Computed values

When Al3GaAs2Sb2 [P-4m2, no. 115] is calculated with HSE, the calculated widest band gap in the vicinity of the Fermi level is 1.536 eV and the calculated HOMO-LUMO energy gap ΔE_HL is 1.536 eV.

We ran HSE on a neutral H interstitial in In5Al2PAs6 [Imm2] (28-atom cell) and found that its calculated widest band gap in the vicinity of the Fermi level is 0.862 eV and its calculated HOMO-LUMO energy gap ΔE_HL is 0.000 eV.

When Al2GaTe3 [C2/m, no. 12] is calculated with HSE06+D3(BJ), the calculated widest band gap in the vicinity of the Fermi level is 2.066 eV and the calculated HOMO-LUMO energy gap ΔE_HL is 2.066 eV.

When a La-for-Sc substitution in ScNa2KBr6 [R3, no. 146] (1/4 substitution) is calculated with HISS, the calculated widest band gap in the vicinity of the Fermi level is 5.495 eV and the calculated HOMO-LUMO energy gap ΔE_HL is 5.495 eV.